Calculated properties

We ran r2SCAN on La_Ca in AsCa2Cs2P in P4mm (1-in-8 replacement) and found that its lattice constant a is 5.197 Å, its lattice constant c is 8.105 Å, its mean distance from the doped site to its 4 nearest neighbours is 2.944 Å and its change in volume per atom is 1.364 %.
When Co2Si4Zr3 in C2/m is calculated with r2SCAN, the lattice constant a is 9.953 Å, the lattice constant b is 3.867 Å, the lattice constant c is 7.506 Å and the β of the conventional cell is 108.2 °.
We ran r2SCAN on Sc substituting for Nb in C40 NbSi2 in P6222 (16.7% Sc) and found that its lattice constant a is 4.821 Å, its lattice constant c is 6.620 Å, its mean distance from the doped site to its 10 nearest neighbours is 2.730 Å and its change in volume per atom is 1.743 %.
We ran PBEsol on Sc_W (site 2 of 2) in NbO8TiW2 in Pmm2 (1-in-4 replacement) and found that its lattice constant a is 4.015 Å, its lattice constant b is 6.345 Å, its lattice constant c is 8.269 Å, its mean distance from the doped site to its 5 nearest neighbours is 2.006 Å and its change in volume per atom is 1.283 %.
When Sc3Se in I-4 is calculated with PBEsol, the lattice constant a is 11.03 Å, the lattice constant c is 5.362 Å, the density is 4.358 g/cm³, the mean distance to the nearest neighbour is 2.754 Å and the shortest distance between two atoms is 2.741 Å.
When BaKSb in P63/mmc is calculated with r2SCAN, the lattice constant a is 6.031 Å, the lattice constant c is 7.449 Å, the density is 4.220 g/cm³, the mean distance to the nearest neighbour is 3.563 Å and the shortest distance between two atoms is 3.482 Å.
We ran r2SCAN on Ir_Ru (site 2 of 3) in Ca2O8Ru3 in P1 (1-in-6 replacement) and found that its lattice constant a is 4.979 Å, its lattice constant b is 6.238 Å, its lattice constant c is 6.318 Å, its mean distance from the doped site to its 6 nearest neighbours is 2.006 Å and its change in volume per atom is 0.366 %.
We ran r2SCAN on Zn substituting for Ag in LiAgAl2Se4 in I-4 (1 in 4) and found that its lattice constant a is 5.958 Å, its lattice constant c is 10.80 Å, its mean distance from the doped site to its 4 nearest neighbours is 2.565 Å and its change in volume per atom is 0.257 %.